Simulation summary

## YGaN2 in P3m1
r2SCAN meta-GGA results
conduction-band effective mass: 0.15 m_0

## nisbite (NiSb2)
r2SCAN meta-GGA results
min. optical phonon freq. at Γ (imag. as negative): 88.57 cm^-1

## InB5N3P3 in Amm2, #38
r2SCAN+rVV10 results
hole conductivity effective mass (directional harmonic mean): 0.193 m_0

## PbSi2N4 in I-42d, #122
GFN1-xTB (tight binding) results
Hill-averaged shear modulus GH: 64.65 GPa
Hill Young's modulus EH: 167.3 GPa
C11: 201.1 GPa
C12: 101.1 GPa
C13: 104.2 GPa